Compound; Symmetry; Case; Method; Remark; Result
MnFePtNi; P4mm, #99; point defect V_Pt⁰, 32-atom simulation cell; r²SCAN; -; "density of states within about 0.4 eV of the Fermi level 0.589 states/eV per atom; spin polarisation near the Fermi level -46.60 %; net spin moment of the cell 63.28 μB; largest spin moment on one atom 3.719 μB"
ordered Zr0.5Ti0.5Si; Pmn2_1, #31; point defect Al_Si (next to 2 Si, 4 Ti and 3 Zr), sublattice concentration 1/16; r²SCAN+rVV10; -; density of states within about 0.4 eV of the Fermi level 0.343 states/eV per atom
Ca2AuAgSb4; P-4m2; -; r²SCAN; -; density of states within about 0.4 eV of the Fermi level 0.488 states/eV per atom
TiNbSiGe; Cm, #8; -; r²SCAN; -; density of states within about 0.4 eV of the Fermi level 0.437 states/eV per atom
hexagonal Laves phase ZrAl2; -; point defect In_Al (site 1 of 2), sublattice concentration 1/24; r²SCAN; -; density of states within about 0.4 eV of the Fermi level 0.341 states/eV per atom
VCl3; -; 2D sheet; PBEsol; doubtful; "density of states within about 0.4 eV of the Fermi level 0.741 states/eV per atom; spin polarisation near the Fermi level 100 %"
R-phase BiFeO3; -; -; PBE; "not the ground state; doubtful"; density of states within about 0.4 eV of the Fermi level 0.566 states/eV per atom
CuNiS2; P3m1, #156; point defect Mn_Ni (site 3 of 3), sublattice concentration 1/9; PBEsol; -; "density of states within about 0.4 eV of the Fermi level 0.480 states/eV per atom; spin polarisation near the Fermi level 6.75 %; largest spin moment on one atom 2.818 μB"
rock salt InP; Fm-3m, #225; -; RPBE; doubtful; density of states within about 0.4 eV of the Fermi level 0.475 states/eV per atom
In2PSb; R3m; Si substituting for P, 14.3% Si; MS2; -; density of states within about 0.4 eV of the Fermi level 0.135 states/eV per atom
TiAu4; I4/m, #87; vanadium replacing Ti, dopant: V, 16.7%; WC; -; "density of states within about 0.4 eV of the Fermi level 0.543 states/eV per atom; spin polarisation near the Fermi level 21.07 %; net spin moment of the cell 2.253 μB; largest spin moment on one atom 2.228 μB"
Si4Ge2CSn; Pm, #6; -; optB86b-vdW; -; density of states within about 0.4 eV of the Fermi level 0.151 states/eV per atom
ordered WGe0.5Si1.5; Amm2, #38; point defect Bi_Ge, dopant: Bi, 16.7%; PBEsol; -; density of states within about 0.4 eV of the Fermi level 0.184 states/eV per atom
Zr2CN; Pm, #6; point defect Cl_C (site 2 of 4), dopant: Cl, 12.5%; PBEsol; -; density of states within about 0.4 eV of the Fermi level 0.339 states/eV per atom
Ta4WC5; R-3m, #166; point defect O_C (site 2 of 3), sublattice concentration 1/20; PBE; -; density of states within about 0.4 eV of the Fermi level 0.351 states/eV per atom
B2 NiAl; Pm-3m, #221; -; r²SCAN; -; density of states within about 0.4 eV of the Fermi level 0.413 states/eV per atom
hexagonal WC; P-6m2; -; r²SCAN+rVV10; -; density of states within about 0.4 eV of the Fermi level 0.144 states/eV per atom
L21 MnRh2Ti; -; point defect V_Rh⁰, 32-atom simulation cell; PBEsol; -; "density of states within about 0.4 eV of the Fermi level 0.523 states/eV per atom; spin polarisation near the Fermi level 9.78 %; net spin moment of the cell 36.34 μB; largest spin moment on one atom 3.650 μB"
GeIn2Te4; -; 2D sheet; LDA; -; density of states within about 0.4 eV of the Fermi level 0.297 states/eV per atom
L10 CoNi; P4/mmm; Fe substituting for Ni, 25% Fe; PBEsol; -; "density of states within about 0.4 eV of the Fermi level 1.100 states/eV per atom; spin polarisation near the Fermi level -60.39 %; net spin moment of the cell 10.92 μB; largest spin moment on one atom 2.524 μB"
W2AlN; P63/mmc; neutral W vacancy, 32-atom cell; r²SCAN; -; density of states within about 0.4 eV of the Fermi level 0.511 states/eV per atom
NbSi2C3; R3; -; r²SCAN; -; density of states within about 0.4 eV of the Fermi level 0.229 states/eV per atom
InMnO3; P6_3/mmc, #194; point defect In_Mn⁰, 30-atom simulation cell; PBE; not the ground state; "density of states within about 0.4 eV of the Fermi level 0.130 states/eV per atom; spin polarisation near the Fermi level 27.94 %; net spin moment of the cell 19.29 μB; largest spin moment on one atom 3.507 μB"
Ag9Ga2Sn; P-3m1, #164; -; r²SCAN; -; "density of states within about 0.4 eV of the Fermi level 0.303 states/eV per atom; highest zone-centre vibration of the computed cell 160.0 cm⁻¹"
Zr2As3Se; P4mm; Br substituting for Se, 1 in 4; PBEsol; -; density of states within about 0.4 eV of the Fermi level 0.278 states/eV per atom
ordered PtS0.4Se1.6; P1, #1; -; rev-vdW-DF2; -; density of states within about 0.4 eV of the Fermi level 0.220 states/eV per atom
WTi3Si4; Pmm2, #25; -; LDA; -; density of states within about 0.4 eV of the Fermi level 0.591 states/eV per atom
HfZr2CN2; P3m1, #156; point defect V_Zr⁰ (next to 6 N), 24-atom simulation cell; rev-vdW-DF2; -; density of states within about 0.4 eV of the Fermi level 0.183 states/eV per atom
VCo2Si6; P-3m1; As substituting for Si (next to 1 Co, 3 Si and 3 V), 1 in 24; PBE; -; density of states within about 0.4 eV of the Fermi level 0.446 states/eV per atom
La6GaAs; P4/mmm, #123; point defect Ge_As, sublattice concentration 1/4; optB88-vdW; -; density of states within about 0.4 eV of the Fermi level 1.177 states/eV per atom
hcp Co; -; point defect Fe_Co, 6.25% Fe doping, -3% biaxial strain in the (0001) plane; r²SCAN; -; "density of states within about 0.4 eV of the Fermi level 0.852 states/eV per atom; spin polarisation near the Fermi level -73.77 %; net spin moment of the cell 28.65 μB; largest spin moment on one atom 2.809 μB"
MnB2; P6/mmm, #191; point defect V_B⁰, 24-atom simulation cell; PBEsol; -; "density of states within about 0.4 eV of the Fermi level 0.342 states/eV per atom; net spin moment of the cell 0.000 μB; largest spin moment on one atom 2.064 μB"